First-principles data

compound  system  theory  remark  result
the reaction HCOOH* → HCO* + OH* on Ru(0001)  -  RPBE//rev-vdW-DF2  not checked against measurements  reaction energy (each species adsorbed separately) -0.05 eV
Mo(110) clean surface  reaction MoCl3* → MoCl2* + Cl* (further dissociation; following MoCl5 → MoCl4* + Cl* and then MoCl4* → MoCl3* + Cl*; the grafted Mo is bonded to three Mo of the surface), 1.12 nm² cell  RPBE//r2SCAN+rVV10  not checked against measurements  reaction energy -0.51 eV; reaction energy (to the product, at the best site found) -0.93 eV